First-principles data

rhombohedral Rh2Co4Pt (R3m), (11-20) surface, 3.9 Å film by DFT-PBEsol => total magnetic moment per atom 1.27 μB/atom
hexagonal EuCdPb (P63mc), (11-20) surface, 5.0 Å film by DFT-HSE06 => total magnetic moment per atom 2.33 μB/atom
VSn2, (0001) film, about 7 Å thick, with Ge for the outermost Sn by DFT-PBEsol => total magnetic moment per atom 0.64 μB/atom
tetragonal PrZnSbO (P4/nmm), (101) surface, 3.7 Å film by DFT-PBEsol => total magnetic moment per atom 0.54 μB/atom
tetragonal NbNiSi2 (P4/nmm), (100) surface, 8.9 Å film by WC => total magnetic moment per atom 0.00 μB/atom
hexagonal CoO (P63mc), (10-10) surface, 9.3 Å film by HISS (remark: not the ground state) => total magnetic moment per atom 1.50 μB/atom
rhombohedral K2InTiCl6 (R-3) by DFT-r2SCAN => total magnetic moment per atom 0.10 μB/atom
hexagonal Co (P6/mmm), (0001) surface, 11.2 Å film by optPBE-vdW => total magnetic moment per atom 1.67 μB/atom
monoclinic BaSrCrO4 (P21/m) by DFT-r2SCAN => total magnetic moment per atom 0.29 μB/atom
monoclinic SrCuMnSe3 (P21/m), (010) surface, 7.8 Å film by DFT-PBEsol => total magnetic moment per atom 0.67 μB/atom
orthorhombic VCl2I (Cmcm) by DFT (LDA) => total magnetic moment per atom 0.38 μB/atom
trigonal Sr3FeSn2O9 (P-3m1) by DFT-PBEsol => total magnetic moment per atom 0.26 μB/atom